rev-vdW-DF2 on r²SCAN+rVV10 geometries predicts that an isolated Cu adatom on free-standing 1H-phase monolayer MoS2 with one S vacancy in the top surface, strained biaxially by +2% (tensile) (remark: not checked against measurements) has a barrier to pass through the sheet from where it lands (from above) of 3.95 eV and a barrier to pass through the sheet from where it lands (from below) of 2.81 eV.
LDA on r²SCAN+rVV10 geometries gives a free-standing (-111) film of 6 cation layers cut from monoclinic (P21/c) HfO2 (bare, doped with 1 Ti for Hf per 44 Å² cell, dopants in the second cation layer) (remark: not checked against measurements) a solution energy (taking up rutile TiO2 and giving off monoclinic HfO2) of 0.336 eV per Ti and a change on doping in the vacuum-level step (face near the dopants minus far face) of 0.04 eV.
r²SCAN+rVV10 gives the tetragonal P42/nmc phase of Hf0.5Zr0.5O2 with Y (12.5% of cation sites) and Ti (6.25% of cation sites), charge-balanced by vacancies on 3.12% of the O sublattice (stress-free, one quasi-random Hf13Zr13Y4Ti2O62 cell) (remark: the tetragonal cell is distorted, and is tetragonal only on average) a mean Born effective charge of Y of 3.97 e, a mean Born effective charge of Hf of 5.25 e, a mean Born effective charge of Zr of 5.36 e, a mean Born effective charge of Ti of 4.58 e and a mean Born effective charge of O of -2.63 e.
ωB97M-V//ωB97X-D3(BJ) predicts that the gas-phase dissociation SiCl(OEt)⁺ → Si(OEt) + Cl⁺ (remark: not checked against measurements) has a dissociation energy at 0 K of 8.72 eV.
HSE06 on r²SCAN+rVV10 geometries predicts that Hf0.5Zr0.5O2 (polar orthorhombic Pca2₁) doped with In on 18.8% of the cation sublattice and charge-balanced by vacancies on 4.69% of O sites (stress-free, one quasi-random Hf13Zr13In6O61 cell, uniform polarization reversal through the tetragonal structure) (remark: not checked against measurements; the polar phase is strongly distorted; a more distorted form of the stress-free polar phase is lower; the tetragonal structure is distorted; the reversed state isn't stable) has a barrier to reach the tetragonal phase of 23.5 meV per formula unit.
ωB97X-D3(BJ) predicts that gaseous AlMe(Me-amd) (name: (N,N'-dimethylacetamidinato)(methyl)aluminium) has a Hirshfeld charge on the Al atom of 0.27 e, a Hirshfeld charge on the methyl ligand of -0.21 e, a Hirshfeld charge on the N,N'-dimethylacetamidinato ligand of -0.06 e, a Hirshfeld spin population on the Al atom of 0.79, a Hirshfeld spin population on the methyl ligand of 0.09 and a Hirshfeld spin population on the N,N'-dimethylacetamidinato ligand of 0.12.
DD-r²SCAN gives the H interstitial adjacent to the F interstitial in m-hafnium dioxide (net spin 1 μB at charge +1 and 0 μB at charge 0) (remark: such barriers missed their lab check, and real ones can be far lower) a classical capture barrier from the configuration-coordinate curves (electron capture at charge +1) of 1.80 eV.
transition-state theory on HSE06-D3(BJ)//r²SCAN+rVV10 predicts that the reaction O-H* + SiH3Me → O-SiH2Me* + H2 (SiH3Me = methylsilane) on amorphous Al2O3 surface bearing 7.2 OH groups per nm² (1.11 nm² cell, gas at 10 Pa) (remark: r2SCAN+rVV10 missed its lab check on sticking probabilities; a higher saddle may lie on the way; includes a surface proton's move; one patch of a glass that a learned potential made; other bonds change too; the slab has a lower form) has a log10 of the net rate per site in s⁻¹, ignoring competing reactions (150 °C) of -2.5, a log10 of the net rate per site in s⁻¹, ignoring competing reactions (250 °C) of -2.2, a log10 of the net rate per site in s⁻¹, ignoring competing reactions (350 °C) of -2.0 and a log10 of the net rate per site in s⁻¹, ignoring competing reactions (450 °C) of -1.8.
HSE06 gives H interstitial near the SiO2–Si(111) interface (2.5 Å into the Si from interface 2, bonded to 2 Si at charge +1, bonded to 1 Si at charge -1) (remark: one site in one model; this method missed its lab check; includes rebonding) a mass-weighted displacement ΔQ between the charge states (+1/-1) of 5.1 amu^½ Å.
transition-state theory on rev-vdW-DF2//r²SCAN+rVV10 gives the reaction Hhfac → hfac* + H* (by O-H scission; Hhfac = hexafluoroacetylacetone (enol)) on Cu (111), bare (0.88 nm² cell, gas at 10 Pa) (remark: this method missed its lab check on sticking probabilities; assumes that the H is carried off) a log10 of the net rate per site in s⁻¹, ignoring competing reactions (150 °C) of -3.6, a log10 of the net rate per site in s⁻¹, ignoring competing reactions (250 °C) of -2.9, a log10 of the net rate per site in s⁻¹, ignoring competing reactions (350 °C) of -2.4 and a log10 of the net rate per site in s⁻¹, ignoring competing reactions (450 °C) of -2.1.
HSE06-D3(BJ)//r²SCAN+rVV10 with a ωB97M-V cluster correction predicts that the etch step (*Si)(*SiH)2SiH + H2(g) → (*SiH)2SiH2 + *SiH (H2 breaking the Si-Si back bond) on H-terminated Si(110) (one H per surface Si atom) (1.25 nm² cell) (remark: r2SCAN+rVV10 missed its lab check on barriers) has an activation barrier (from the adsorbed state) of 2.89 eV, a transition-state energy (relative to the separated reactants) of 2.84 eV and a reverse barrier of 2.50 eV.
ωB97M-V//ωB97X-D3(BJ) predicts that the removal of C2H4 from gaseous GaH3(C2H4) to leave GaH3 (remark: not checked against measurements) has a bond dissociation energy at 0 K of 0.34 eV.